Rh-Cu compound Rh2Cu5 [P-1], Au_Cu (next to 8 Cu and 4 Rh), 1 in 20
functional: optPBE-vdW
remark: doubtful: it includes the strain energy of another functional's geometry
substitution energy E_sub: 0.13 eV

In3P2As (100) [Pmn2_1], 10.5 Å film
functional: DFT-PBEsol
IP: 5.08 eV

Ta-Fe-Rh-Zn compound TaFeRhZn [F-43m], (110) surface, 10.6 Å film
functional: MACE-MPA-0 (machine-learned potential)
surface energy per unit area: 2.15 J/m²

Pt2S2SeTe [Cm], neutral S-on-Pt antisite (next to 3 S, 1 Se and 2 Te), 36-atom cell, from the pure elements
functional: DFT (LDA)
remark: doubtful: it includes the strain energy of another functional's geometry
formation energy: 1.69 eV

B3N2As [P3m1], neutral V_B (site 3 of 6), 48-atom cell, from the pure elements
functional: DFT-r2SCAN
formation energy: -3.17 eV

WCrInScO8 [P3m1]
functional: vdW-DF-cx
calculated band gap: 2.49 eV

Rh2PdSn [I4/mmm], (100) surface, 6.1 Å film
functional: mBEEF
E_vac − EF: 4.80 eV

Zr3Ti3GaSb2 (zirconium titanium gallium antimonide) [P-62m], Hf_Ti, 16.7% Hf
functional: DFT-r2SCAN
unit cell dimension a: 7.302 Å
lattice parameter c: 3.930 Å
mean distance between the dopant and its 12 nearest neighbours: 3.051 Å
relative change in volume per atom: 1.387 %

La-Ir-Sn compound La6IrSn2 [P-62m], (10-10) surface, 7.3 Å film
functional: PET-OMat-S (machine-learned potential)
surface energy per unit area: 0.72 J/m²

Ru-Ir-Ga compound RuIr6Ga [P4/mmm]
functional: DFT-HSE06
density of states within about 0.4 eV of the Fermi energy: 0.446 states/eV per atom

CuLi4NBr2 [Immm]
functional: TM
remark: doubtful: it includes the strain energy of another functional's geometry
formation energy from the elements: -0.96 eV per atom

ZrVRh6 [P4/mmm], Mo substituting for V, 1 in 4
functional: r2SCAN+SOC
density of states within about 0.4 eV of the Fermi energy: 0.689 states/eV per atom

Co2AuCuSn4 [P-3m1], (11-20) surface, 10.1 Å film
functional: r2SCAN+SOC
density of states within about 0.2 eV of the Fermi energy: 0.661 states/eV per atom

Co-Ag-Al compound CoAgAl2 [Fm-3m]
functional: PBEsol+DMFT
maximum PM-phase persistent d-shell moment: 0.334 Bohr magnetons
largest unscreened (instantaneous) d-shell local moment: 1.348 Bohr magnetons
quasi-particle mass in units of the bare band mass: 1.480

InCu2SeS2 (010) [Cc], 11.6 Å film
functional: DFT (LDA)
remark: doubtful: it includes the strain energy of another functional's geometry
surface energy per unit area: 0.73 J/m²

Ti3S5Te [P3m1], neutral Ti vacancy (site 3 of 3), 36-atom cell
functional: rVV10
density of states within about 0.4 eV of the Fermi energy: 0.335 states/eV per atom